First-principles data

Pb2Y2ZnW2O12 in R-3; HSE06; theoretical lowest direct bandgap 3.719 eV
AlAuS2 in P4_2/m; HSE06; enthalpy of formation -0.80 eV per atom